{"formula": "NiSi₂", "sg": "Fm3̄m", "case": "freestanding 1.24-nm-thick (111)-oriented thin film, 12-atomic-layer slab, Si-terminated on both sides, unrelaxed spacing of 0.78 Å to the subsurface Ni layer, ordered F adlayer of 8 atoms/nm² on the top surface", "xc": "DFT-r2SCAN", "adsorption height of F relative to the highest film atom [Å]": 1.60, "minimum distance between adsorbed F and its nearest Si neighbor [Å]": 1.60}
{"formula": "Ir", "sg": "Fm3̄m", "case": "freestanding 0.68-nm-thick (110)-oriented thin film, 5 atomic planes, ordered array of 9.5 F adatoms per nm² on the upper surface", "xc": "DFT-r2SCAN", "remark": "magnetic here, unlike the bulk, perhaps spuriously", "adsorption height of F relative to the highest film atom [Å]": 1.69, "minimum distance between adsorbed F and its nearest Ir neighbor [Å]": 1.90}